Calculated properties

Hf2Ni2GeSi in Pmn21 by DFT (LDA) (remark: doubtful: the average over energy may be far from the value at the Fermi level itself, and can even change the other way) => density of states within about 0.4 eV of the Fermi level 0.391 states/eV per atom
cubic Fe13Si3 in Pm-3m, #221 by DFT-PBEsol => density of states within about 0.4 eV of the Fermi level 0.879 states/eV per atom, spin polarisation near the Fermi level 12.38 %, largest spin moment on one atom 2.403 μB